First-principles data

wurtzite Al0.75Sc0.25N with Hf on 6.25% of the cation sites and compensating vacancies on 2.08% of the cation sites, (0001) film at +1% biaxial strain, one quasi-random Al32Sc12Hf3N48 cell, single domain by LDA (remark: not checked against measurements) -> piezoelectric constant e33 3.43 C/m², piezoelectric constant e31 -0.76 C/m², piezoelectric constant e15 -0.17 C/m², piezoelectric constant e31,f of a clamped film -3.45 C/m²
a-InGaZnO4 (low density, 4.75 g/cc), O atom (bonded to 1 Ga and 2 Zn at 1.79 to 1.92 Å), defect-free, quenched sample 4 by r2SCAN with semicore states (remark: such values missed their lab check; a learned potential made the glass) -> quadrupole coupling C_Q of ¹⁷O -4.75 MHz
gas-phase dissociative electron attachment e⁻ + GeMe(OH) → GeMe⁻ + OH by B2GP-PLYP-D3(BJ)//ωB97X-D3(BJ) (remark: not checked against measurements) -> thermochemical threshold energy at 0 K 3.66 eV
Fe in Im-3m, in shear on (112) along [-1-11], other stresses relaxed by PBEsol -> distance between the Fe-Fe neighbours that the load stretches most (at 0% shear strain) 2.788 Å, distance between the Fe-Fe neighbours that the load stretches most (at 1.4% shear strain) 2.810 Å, distance between the Fe-Fe neighbours that the load stretches most (at 3.5% shear strain) 2.843 Å, distance between the Fe-Fe neighbours that the load stretches most (at 7% shear strain) 2.901 Å, distance between the Fe-Fe neighbours that the load stretches most (at 10.5% shear strain) 2.961 Å, distance between the Fe-Fe neighbours that the load stretches most (at 14% shear strain) 3.025 Å
the reaction CH3CH2CHC* → CH3CHCHC* + H* on Ru(0001) by optB88-vdW//rev-vdW-DF2 (remark: not checked against measurements) -> reaction energy (each species adsorbed separately) -0.07 eV
an antiparallel bilayer of HfSe2 sliding from AbC AcB to AbC BaC stacking, under a vertical pressure of 1 GPa, sites lettered from the bottom, anions in capitals by LDA (remark: not checked against measurements) -> 2D elastic constant C11 of one layer 75.6 N/m, 2D elastic constant C12 of one layer 14.1 N/m
dissociation of adsorbed BC into adsorbed B and C on the Si-terminated (10-12) surface of NbSi2 by rev-vdW-DF2 (remark: the saddle has no imaginary mode on a rigid slab; the surface itself rearranges; the barrier may be too low, as DFT didn't follow the whole path) -> B-C distance in the transition state (breaking bond) 2.64 Å, net Bader charge on the adsorbate in the transition state -2.96 e, zero-point correction to the forward barrier -0.05 eV
cubic CdTe in F-43m, perfect dislocation with an angle of 60° between Burgers vector and line direction, Burgers vector 1/2⟨110⟩, line along ⟨110⟩, glide plane (111), core structure: glide set, with a 5/7 ring and a single period, dipole array with cores 22 Å apart by r2SCAN (remark: not checked against measurements) -> smallest bond angle (at the Cd core) 91 degrees, largest bond angle (at the Cd core) 150 degrees, lowest change in an atom's Voronoi volume from the bulk (at the Cd core) -5.3 %, highest change in an atom's Voronoi volume from the bulk (at the Cd core) 13.1 %
amorphous In-Zn-O with In:Zn = 1:1, O atom (neighbours Zn at 1.97 Å (which has 3 O), In at 2.12 Å (5 O), In at 2.23 Å (5 O), In at 2.27 Å (6 O); 2.7 Å from the defect) at an O vacancy (charge +2; the missing O was bonded to 2 In and 2 Zn; nearest metals Zn at 2.3 Å, In at 2.5 Å, In at 2.7 Å, Zn at 3.1 Å and Zn at 3.2 Å) by LAK on r2SCAN geometries (remark: such values missed their lab check; a learned potential made the glass) -> quadrupole coupling C_Q of ¹⁷O -1.92 MHz, field-gradient asymmetry η 0.58
hexagonal BaAg5 in P6/mmm, r2SCAN structure by HSE06 + Boltzmann transport with a constant relaxation time (remark: the same calculation in r2SCAN missed its lab check on Hall coefficients for a constant mean free path; a component's sign depends on the scattering that is assumed; so anisotropic that a polycrystal's value can lie far from the mean) -> ordinary weak-field Hall coefficient at 295 K (negative if electron-like) (field along a) 0.490 ×10⁻¹⁰ m³/C, ordinary weak-field Hall coefficient at 295 K (negative if electron-like) (field along c) -5.04 ×10⁻¹⁰ m³/C, ordinary weak-field Hall coefficient at 295 K (negative if electron-like) (averaged over directions) -1.35 ×10⁻¹⁰ m³/C
amorphous indium gallium zinc oxide with an atomic ratio of In:Ga:Zn = 4:1:1, O atom (of a hydroxyl; neighbours Zn at 2.02 Å (which has 4 O), In at 2.25 Å (5 O), In at 2.40 Å (5 O); H at 0.992 Å; 0.99 Å from the defect) at interstitial H (charge +1; as a hydroxyl; nearest metals Zn at 2.5 Å, In at 2.6 Å, Ga at 2.6 Å, In at 2.7 Å and In at 3.0 Å) by r2SCAN (remark: such values missed their lab check; a learned potential made the glass) -> quadrupole coupling C_Q of ¹⁷O -4.35 MHz, field-gradient asymmetry η 0.23
bare α-Al2O3(0001), F atom (bonded to C; one of 2 alike) of intact adsorbed CF3COOH, coverage 0.73 per nm² by PBEsol ΔSCF on r2SCAN+rVV10 geometries (remark: not checked against measurements; at best metastable, as a reacted form is lower; a bond of the surface opens) -> core-level F 1s binding-energy shift (relative to F bonded to C in gaseous CF3COOH) -0.84 eV
an O vacancy holding one H in amorphous In-Ga-Zn oxide (In:Ga:Zn = 10:1:1), charge +1, with H bonded to In at 1.90 Å, In at 2.12 Å, and 2.78 Å from the nearest O by r2SCAN (remark: a learned potential made the glass; this method's wavenumbers just missed their lab check) -> highest harmonic wavenumber of H 1229 cm-1, Bader charge of H -0.47 e
H interstitial near the amorphous HfO2/amorphous InGaZnO4 interface, 5.6 Å into the amorphous HfO2 from interface 2, bonded to 1 O at charge +1, bonded to 2 Hf at charge -1 by r2SCAN (remark: one site in one model; shallow levels aren't counted) -> stable charge across the gap of amorphous InGaZnO4 1 e
a polycrystalline bcc W interconnect line with a 1 nm nonconducting liner, trench twice as deep as wide, 295 K, diffuse walls, grains as long as the conductor is wide by r2SCAN + a Boltzmann-Landauer line model (remark: not checked against measurements; some of the line model's inputs missed their lab checks; the comparison may favor copper) -> ratio of its resistance to that of a Cu line with a 2 nm liner (10 nm wide trench) 1.93, ratio of its resistance to that of a Cu line with a 2 nm liner (20 nm wide trench) 2.59, ratio of its resistance to that of a Cu line with a 2 nm liner (50 nm wide trench) 2.91
organosilicate glass (SiCOH) with CH3/Si = 2/3 (Si27C18O45H54 model), reaction Si-CH3 + H2 → Si-H + CH4 of one molecule with one Si-CH3 bond, at one 1.84 Å bond picked as typical, with the attacked Si bonded to 3 O and 1 C, and the leaving C to 3 H and 1 Si at angles of 110°, 110° and 111° to the bond by r2SCAN on r2SCAN+rVV10 geometries (remark: not checked against measurements; the glass is a bond-switching model) -> energy of the molecule beside the bond before it reacts (relative to the free gas and the empty glass) -0.04 eV